Simulation summary

[DFT (PBEsol)] ordered Ge0.5Si2.5N4 (F-43m, #216): frequency of the lowest Γ-point optical mode (negative values denote imaginary frequencies) = 283.0 1/cm, ⟨ε∞⟩ = 5.492, zero-frequency electronic refractive index (directional average) = 2.343, Δn (ne − no) = 0.000
[PET-OMAD-S (machine-learned potential)] Sn4Ge10SiC (P1), -1.5% biaxial strain in the (001) plane: volume = 23.1 Å³/atom
[r2SCAN meta-GGA] Au3Cu (P2_1/m, #11): density of states within about 0.4 eV of the Fermi energy = 0.276 states/eV per atom, relative energy E_rel (reference: Pmmn structure) = -5.16 meV per atom
[MACE-MPA-0 (machine-learned potential)] Mg2CoZn3 (R-3m): modulus of rigidity (Hill average) = 45.56 GPa, Hill-averaged Young's modulus = 114.2 GPa, elastic stiffness coefficient c11 = 128.3 GPa, elastic stiffness coefficient c12 = 47.30 GPa, elastic stiffness coefficient c13 = 44.91 GPa, elastic stiffness coefficient c33 = 167.4 GPa
[SevenNet-0 (machine-learned potential)] In2Tl2Al3P7 (R3m): volume = 24.6 Å³/atom
[DFT (PBEsol)] Ag2LiS4Sb (I-42m, #121): volume = 22.9 Å³/atom
[r2SCAN meta-GGA] Ag3Al6CoNi2 (Pm, #6): average distance from the Ag site to its 14 nearest neighbors = 2.846 Å
[TM] La4Ni6Au2SiGe7 (I-42m): density of states within about 0.4 eV of the Fermi energy = 0.565 states/eV per atom
[sX-LDA] Bi3O2S4Sb (Cm, #8), P = 1.5 GPa: calculated electronic band gap = 1.57 eV
[MS-B86bl] PbSe2Zn (P4/mmm, #123): volume = 24.8 Å³/atom
[DFT (PBEsol)] Co6Ge4Hf (P-6m2, #187): bulk modulus = 209 GPa
[DFT-LDA] SrPtSn (P213) (remark: doubtful: it includes the strain energy of another functional's geometry): enthalpy of formation = -0.78 eV/atom
[r2SCAN meta-GGA] Ge2NbSi2Ti (C2, #5), -1.6% [010] uniaxial strain: calculated electronic band gap = 0.00 eV
[r2SCAN meta-GGA] As2Cr3O8 (P-1, #2) (remark: not the ground state): conduction-band effective mass = 0.54 m_e
[r2SCAN meta-GGA] SnSe (P63/mmc): density of states within about 0.2 eV of the Fermi energy = 0.156 states/eV per atom, average vF = 5.837 10⁵ m/s
[DFT-LDA] Ta3Nb3Pt2 (Pmm2): enthalpy of formation = -0.44 eV/atom
[revTPSS] Al2BiO8Sb (Immm, #71) (remark: doubtful: it includes the strain energy of another functional's geometry): enthalpy of formation = -1.93 eV/atom
[r2SCAN+SOC] Au3GeLa4 (Pmm2, #25): enthalpy of formation = -0.92 eV/atom
[DFT (PBEsol)] LaSr5 (P4/mmm, #123): calculated electronic band gap = 0.00 eV
[DFT (PBEsol)] Fe3GaN (Cmcm, #63), biaxially strained by +1% in the (001) plane: volume = 10.4 Å³/atom
[rev-vdW-DF2] SnPtS4 (P3m1): volume = 21.1 Å³/atom
[HSE06 hybrid DFT] P4PdSi3 (I-42m, #121): calculated minimum vertical band gap = 1.261 eV
[SCAN] GeIrRu3Si2Zr2 (Amm2, #38) (remark: doubtful: it includes the strain energy of another functional's geometry): enthalpy of formation = -0.79 eV/atom
[r2SCAN meta-GGA] Ba2HIO (P1, #1): relative energy vs. C2/m ordering = 41.92 meV per atom